TiN(111), with a full layer of NH in the places of the next N versus methylated amorphous SiO2 (a model of SiOCH), with 2.8 Si-CH3 and 1.4 OH per nm², initial uptake of bis(ethylcyclopentadienyl)ruthenium with no inhibitor, precursor at 10 Pa
functional: transition-state theory on r2SCAN+rVV10 (no better than guessing on published processes)
remark: this method missed its lab check on sticking probabilities; first steps on ideal surfaces, not a film's selectivity; one patch of a glass that a learned potential made; the slab may have a lower form; this approach missed its lab check on selectivity; uptake on NH-covered TiN may be too low; uptake on SiOCH may be too high
log10 of the uptake rate on NH-covered TiN over that on SiOCH (250 °C): -6.0
log10 of the uptake rate on NH-covered TiN over that on SiOCH (350 °C): -5.7